DFT results

1. a free-standing (110) film of 8 cation layers cut from cubic (Fm-3m) HfO2, with 3 H2O taken up on each face per 36 Å² cell: one-shot HSE06 on r²SCAN+rVV10 orbitals and geometries (remark: not checked against measurements; the film left that phase as it relaxed, and what it became depends on the search; some molecules are loosely bound and turn easily; sensitive to the arrangement of H; the k-mesh can miss a band edge) ionization potential (IP) at the face with the higher vacuum level 8.00 eV, lower of the two faces' vacuum levels minus the valence band edge energy 6.58 eV, electron affinity (E_vac − EC), higher-E_vac face 2.11 eV, lower-vacuum-level-side electron affinity 0.68 eV, calculated bandgap (counting any surface states) 5.89 eV
2. a free-standing (111) film of 5 cation layers cut from polar orthorhombic (Pca21) Hf0.5Zr0.5O2, polar axis c, Hf and Zr in alternate planes, at +3% biaxial strain, with 1 × (OH⁻ added on the positive face and H⁺ added on the negative face) per 48 Å² cell: one-shot HSE06 on r²SCAN+rVV10 orbitals and geometries (remark: this method missed its lab check; sensitive to the arrangement of H; the k-mesh can miss a band edge) bulk-based ionization potential (IP) of the positive polar face 7.83 eV, ionization energy from the bulk VBM at the negative polar surface 6.90 eV
3. unsupported (011) nanosheet comprising 8 cationic layers of m-ZrO₂ (P21/c), 1×2 cell, bare: one-shot HSE06 on r²SCAN+rVV10 orbitals and geometries (remark: not checked against measurements; the k-mesh can miss a band edge) IP (average of both sides) 7.06 eV, mean electron affinity of the two faces 1.68 eV, calculated bandgap (counting any surface states) 5.38 eV